At the transition-state theory on CCSD(T)//PBE0-D3(BJ) level, the gas-phase reaction SbBr3 + HF → SbFBr2 + HBr (remark: not checked against measurements; the barrier from the reactants' complex may be much higher) shows a log10 of the rate per molecule in s⁻¹ under 100 Pa of the co-reactant (200 °C) of -4.7, a log10 of the rate per molecule in s⁻¹ under 100 Pa of the co-reactant (300 °C) of -3.4 and a log10 of the rate per molecule in s⁻¹ under 100 Pa of the co-reactant (400 °C) of -2.4.
According to r²SCAN, a nitrogen–nitrogen defect pair (N(i)–N(i)) in c-silicon (charge 0, C2h symmetry, local vibrational mode: the 6th highest of 8, mostly of atoms other than the defect's N and N) has a harmonic wavenumber of 549 cm-1.
According to ωB97M(2)//PBE0-D3(BJ), the gas-phase reaction RhCl → Rh + Cl (remark: not checked against measurements; spin-orbit coupling is treated only roughly; a ground state's spin is unsure) has a bond dissociation enthalpy at 298 K of 371.5 kJ/mol.
According to B2GP-PLYP-D3(BJ)//ωB97X-D3(BJ), the gas-phase dissociation Hdmpd → dmpd + H (parent molecule: 2,4-dimethyl-1,3-pentadiene, dmpd: 2,4-dimethylpentadienyl radical) (remark: not checked against measurements; spin-contaminated) has a bond dissociation energy at 0 K of 3.56 eV.
At the transition-state theory on optB88-vdW//r2SCAN+rVV10 level, the reaction O-H* + MoCl5 → O-MoCl4* + HCl at a full inhibitor layer of aniline (bound by aniline + OH* → C6H6N* + H2O; 2.3 per nm²) on m-ZrO2(-111) hydroxylated with 4.5 bridging OH nm⁻² (in-plane cell area 1.33 nm², pressure of the gas 10 Pa) (remark: not checked against measurements; from a constrained structure, not a true saddle; with estimated vibrations) shows a Arrhenius activation energy of the reaction from the adsorbed state (400 °C) of 1.33 eV, a log10 of the rate constant of the reaction from the adsorbed state in s⁻¹ (400 °C) of 3.1, a log10 of the reverse rate constant in s⁻¹ (400 °C) of 10.4 and a log10 of the reaction probability per collision (400 °C) of -1.0.
According to GGA-PBEsol, the Σ97 (5 5 12)[1-10] symmetric tilt grain boundary in bcc W (remark: not checked against measurements) has a work of separation of 5.87 J/m².
At the r2SCAN+rVV10 level, a rutile TiO2 supercell (8 formula units) containing 1 oxygen vacancy and 2 Al substituting for Ti (lowest-energy arrangement identified, zero stress, space group Cm (No. 8)) (remark: not checked against measurements; a lower form of the rutile cell exists) shows a mean bond length of Al of 1.873 Å, a shortest bond of Al of 1.781 Å, an effective coordination number of Al of 5.4, a largest displacement of Al from its ideal site of 0.29 Å, a mean bond length of Ti of 1.927 Å and a shortest bond of Ti of 1.750 Å.
According to HSE, substitutional phosphorus on the oxygen site (P(O)) in baddeleyite-type hafnium oxide (at the O site with 4 Hf neighbors (average distance 2.20 Å), spin moment 1 μB in the +4 charge state and 0 μB in the +3 charge state) (remark: it has rearranged away from the named sites; one charge is never the lowest (negative U); the host also self-traps holes; such energies were too low in their lab check) has a vertical emission energy if radiative (hole capture at charge +3) of 0.77 eV and a vertical photoionization energy (hole release from charge +4) of 2.68 eV.
According to GGA-PBEsol, chlorine on a lattice site (Cl(Cu)) in copper in Fm-3m, no. 225 (remark: not checked against measurements) has a formation energy relative to that of Cl's most stable site of 0.00 eV.
At the r2SCAN+rVV10 level, MgO in the rock-salt structure (I4/mmm phase, (001) film, biaxial strain of -2%, a ≤ b in pseudocubic notation) (remark: not checked against measurements) shows a lattice constant a of 4.103 Å, a lattice constant b of 4.103 Å, a lattice constant c of 4.238 Å and a volume per formula unit of 17.84 Å³.
At the LAK on r2SCAN geometries level, an O atom (bonded to 2 In and 1 Ga; 3.60 Å from the defect) at interstitial H (charge -1; as a hydroxyl; nearest metals Ga at 2.6 Å, In at 2.6 Å, In at 2.6 Å, In at 2.7 Å and In at 3.2 Å) in amorphous In-Ga-O with In:Ga = 1:1 (remark: such values missed their lab check; a learned potential made the glass; it may ionize in a larger cell; metals trap two of the electrons, and in HSE06 such forms are almost never as stable as charge +1) shows a quadrupole coupling C_Q of ¹⁷O of 5.77 MHz.
According to binary-encounter-Bethe (BEB) theory on Hartree-Fock orbitals with an ωB97M-V threshold, gaseous YMe2 (name: dimethylyttrium) (remark: not checked against measurements; Hartree-Fock's electronic state may differ from DFT's) has a total electron-impact ionization cross section at 8 eV of 1.05 Å², a total electron-impact ionization cross section at 10 eV of 1.82 Å², a total electron-impact ionization cross section at 12 eV of 2.91 Å², a total electron-impact ionization cross section at 15 eV of 4.49 Å², a total electron-impact ionization cross section at 20 eV of 7.15 Å² and a total electron-impact ionization cross section at 30 eV of 10.1 Å².
At the r2SCAN+rVV10//rev-vdW-DF2 level, the reaction 2 RuSi(s) + SiH4(g) → Ru2Si3(s) + 2 H2(g) (remark: not checked against measurements) shows an electronic reaction energy of -0.67 eV, a reaction free energy with each gas at 1 bar (200 °C) of -1.16 eV, a reaction free energy with each gas at 1 bar (300 °C) of -1.25 eV and a reaction free energy with each gas at 1 bar (400 °C) of -1.34 eV.
According to r2SCAN+rVV10, the reaction Si-C + H2O → Si-OH + H-C of one molecule with one Si-C bond in hydrogenated amorphous SiCN with 39 atomic percent hydrogen (simulated as Si36N22C28H54) (TS at a single typical site (before reaction: bond length 1.9 Å, Si under attack with 1 N and 3 C neighbors, departing C with 1 H and 3 Si at 104°, 110° and 121° to the bond)) (remark: the glass is a bond-switching model) has a Bader charge of the attacked Si of 2.88 e, a Bader charge of the leaving C of -1.84 e, a Bader charge of the molecule's O of -1.38 e and a Bader charge of the transferred H of 0.31 e.
At the optB88-vdW//rev-vdW-DF2 level, cyclo[C(CCH)CHCH(O)CHCH]_ads → cyclo[C(CC)CHCH(O)CHCH]_ads + H_ads at the ruthenium (10-11) surface (remark: the same calculation in rev-vdW-DF2 missed its lab check) shows an activation barrier from the adsorbed reactant of 0.76 eV.
According to transition-state theory on HSE06-D3(BJ)//r2SCAN+rVV10, MoO2Cl2 adsorbed on a full inhibitor layer of tris(dimethylamino)(methyl)silane (bound by SiMe(NMe2)3 + H* → SiC5H15N2* + C2H7N; 1.4 per nm²) on a-SiO2 (4.1 OH/nm²) (surface cell area 1.45 nm²) (remark: not checked against measurements; one patch of a glass that a learned potential made; the slab has a lower form; with estimated vibrations) has a log10 of the rate constant of molecular desorption in s⁻¹ (250 °C) of 11.6.